First-principles data

[DFT-r2SCAN] a Si dangling bond (backed by three O) near the interface of SiO2 on Si(001) (model 4), 3.3 Å into the amorphous SiO2 from interface 1, total charge 0, reaction: Si• + H2 → Si-H + H (remark: one path at one site in one model; the same calculation in HSE06 missed its lab check): ΔEIS vs. DB⁰ + H₂(g) = 0.08 eV, transition-state energy relative to the isolated neutral dangling bond and gas-phase H₂ = 0.58 eV, reaction energy ΔEr with non-interacting reactants and non-interacting products = 0.43 eV
[HISS] Ge dangling bond with mixed back-bonding (two Si, one Ge) near SiO₂-covered relaxed Si₀.₇₅Ge₀.₂₅(001), 0.9 Å into the Si0.75Ge0.25 from interface 1, total charge 0, reaction: Ge• + H2 → Ge-H + H (remark: one path at one site in one model; the released atom ends up bonded, not free; an end point may not be fully relaxed; the same calculation in HSE06 missed its lab check): ΔEIS vs. DB⁰ + H₂(g) = 0.04 eV, transition-state energy relative to the isolated neutral dangling bond and gas-phase H₂ = 1.39 eV, formation energy of the final state from the neutral dangling bond and gas-phase H₂ = 0.85 eV, reaction energy ΔEr with non-interacting reactants and non-interacting products = 1.19 eV
[LC-ωPBE] a C dangling bond (backed by three Si) near the interface of nitrided SiO2 on 4H-SiC(11-20), 0.7 Å into the 4H-SiC from interface 2, total charge 0, reaction: C• + H2 → C-H + H (remark: one path at one site in one model; the same calculation in HSE06 missed its lab check): ΔEIS vs. DB⁰ + H₂(g) = 0.06 eV, transition-state energy relative to the isolated neutral dangling bond and gas-phase H₂ = 0.73 eV, formation energy of the final state from the neutral dangling bond and gas-phase H₂ = 0.03 eV, reaction energy ΔEr with non-interacting reactants and non-interacting products = -0.01 eV
[r2SCAN+rVV10] N dangling bond (backed by three Ga) near the interface of SiO₂ on the polar faces of Al₀.₂₅Ga₀.₇₅N, 0.9 Å into the Al0.25Ga0.75N from interface 2, the N face, (000-1), of Al0.25Ga0.75N against SiO2, total charge 0, reaction: N• + H2 → N-H + H (remark: one path at one site in one model; not checked against measurements): ΔEIS vs. DB⁰ + H₂(g) = -0.13 eV, formation energy of the final state from the neutral dangling bond and gas-phase H₂ = -0.47 eV, reaction energy ΔEr with non-interacting reactants and non-interacting products = -0.28 eV